DFT results

Compound & Space group & Case & Method & Remark & Result \\
\hline
wurtzite AlN & P63mc & B on Al's site & DD-RSH-CAM & - & nearest-neighbour distance dNN of B (neighbour: N), charge +2 1.49 angstrom; displacement of B from the lattice site in charge state +2 0.33 angstrom; nearest-neighbour distance dNN of B (neighbour: N), charge 0 1.66 angstrom; displacement of B from the lattice site in charge state 0 0.03 angstrom \\
InP (001) (clean, 2x4 mixed-dimer reconstruction) & - & neutral S atom on P's site, lateral cell area of 2.77 nm² & RPBE//r2SCAN+rVV10 & r2SCAN+rVV10 missed its lab check & segregation energy from the seventh atomic layer to the top atomic layer (negative if favourable) -0.45 eV; segregation energy from the seventh atomic layer to the third atomic layer (negative if favourable) -0.46 eV \\
HCOOH adsorbed on bare cubic TaN(100), distorted & - & coverage 0.65 per nm², reacted: split into CHO2 (on Ta) and H (on N), 1 O-H bond opened & vdW-DF2 & the same calculation in r2SCAN+rVV10 missed its lab check; the thin slab distorts; the surface is metastable, as it has a lower form; other products may be lower & energy of reactive adsorption from the gas phase, negative for exothermic adsorption -2.71 eV \\
solid W(C6H6)(CO)3 & - & molecular crystal, space group P21/m, 2 formula units per primitive cell & r2SCAN+rVV10//rev-vdW-DF2 & the same calculation in rev-vdW-DF2 missed its lab check on differences between like compounds & E_sub (no ZPE or thermal corrections) 123.5 kJ/mol; enthalpy change on sublimation at 298 K 116.4 kJ/mol \\
bare (001) surface of C54-TiSi2 & - & C atom (in C4F3; bonded to 2 C, and to Si and Ti of the surface) of reacted hexafluorobutadiene (split into C4F3 (on Si and Ti) and 3 × F (on Ti)), adsorbed at an areal density of 0.64/nm² & PBEsol ΔSCF on r2SCAN+rVV10 geometries & not checked against measurements; the thin slab distorts; the surface is metastable, as it has a lower form; other products may be lower & core-level C 1s binding-energy shift (relative to C bonded to 2 C and F in gaseous C4F6, after adding the adsorbate-free surface's work function) -6.47 eV \\
vacuum-separated Hf0.5Zr0.5O2 (100) slab containing 6 cation planes and constructed from the non-centrosymmetric orthorhombic structure (space group Pca2_1) & - & polarization along c, alternating Hf and Zr planes, 2 O per 26 Å² cell on each surface replaced by 2 F each & one-shot HSE06 on r2SCAN+rVV10 orbitals and geometries & not checked against measurements; the k-mesh can miss a band edge & ionization energy I at the face with positive polarization charge 10.22 eV; IP (P⁻ surface) 10.34 eV; electron affinity (positive polarization face) 4.45 eV; electron affinity χ of the negatively poled surface 4.56 eV; calculated Eg (counting any surface states) 5.78 eV \\
gaseous CoF2(NH2)⁻ & - & quartet, anion of: amidodifluorocobalt & ωB97X-D3(BJ) & a structure keeps a stray imaginary mode & zero-point energy 0.715 eV; ω_max (harmonic) 3651 1/cm \\
removal of one hydrogen atom from an isolated RuH2(CO)2 molecule to leave RuH(CO)2 & - & - & CCSD(T)//ωB97X-D3(BJ) & not checked against measurements & 0 K bond dissociation energy 3.02 eV \\
gallium antimonide & - & B substituting for Sb (B_Sb), q = -2, defect density 1×10²⁰ cm⁻³, without phonon-carrier scattering & HSE06 (partly with r2SCAN force constants) + T-matrix and Boltzmann transport & the same calculation in r2SCAN missed its lab check on dopants that give free carriers; the defect's scattering is probably a little low & decrease in the lattice contribution to the thermal conductivity at 300 K 37 %; increase in thermal resistivity at 300 K 15 m K/kW \\
ion-pair production in the gas phase (e + Mo(CO)6 → CO⁺ + Mo(CO)5⁻ + e) & - & - & r2SCAN-D4//ωB97X-D3(BJ) & not checked against measurements & thermodynamic energy threshold E_thr at 0 K 13.44 eV \\
Mn at the Ru(0001)/Si-terminated 3C-SiC(111) coincidence interface & - & one solute atom per 0.76 nm², with SiC strained 1.4% and 1.4% to fit a 4:3 surface-cell match at 30° rotation & DFT-PBEsol & the same calculation in r2SCAN missed its lab check; an idealized interface, with no sites tried inside the SiC; includes a transfer of charge that parted faces wouldn't have & Δ(2γ_int) per solute atom in the Rice-Wang model, solute on the SiC fracture surface (negative = embrittling) 0.32 eV \\
amorphous SiO2 with 4.1 OH/nm² & - & RuO4 adsorbed on a full inhibitor layer of 2,2,6,6-tetramethyl-3,5-heptanedione (enol) (bound by Hthd + OH* → C11H19O2* + H2O; 1.4 per nm²), less one molecule per cell,, 1.45 nm² periodic slab, gas held at 10 Pa & transition-state theory on r2SCAN+rVV10 & not checked against measurements; one patch of a glass that a learned potential made; the slab has a lower form; with estimated vibrations & common logarithm of the fraction of sites occupied by the intact molecule at equilibrium at 250 °C, disregarding reactions -6.4 \\